Calculated properties

According to r2SCAN+U, the (001) surface of Ca2CrTaO6 in P21/c (remark: with the H2O split) has a H2O adsorption energy (ΔE_ads) at a cationic metal or metalloid center of -1.73 eV and a relative energy of adsorption ΔE_ad(CO) − ΔE_ad(H2O) at a surface metal or metalloid ion of 1.01 eV. According to r²SCAN, a dilute S solute in Zr2TiN3 in #71 has a solution energy of S on the N site of -0.54 eV, an enthalpy of solution of S substituting for N at the solubility limit of 2.19 eV and a relaxation volume of S on the N site of 11.3 Å3. At the the RPA on formation and cohesion (on r2SCAN's orbitals) level, Ca2Pt6Ge in #12 shows an energy of formation from the elements within the RPA of -0.72 eV/atom and an E_coh (RPA) of 5.22 eV/atom. According to r2SCAN+rVV10, a C6O3N6(011) slab in #4 has a surface energy of 0.1 J m-2.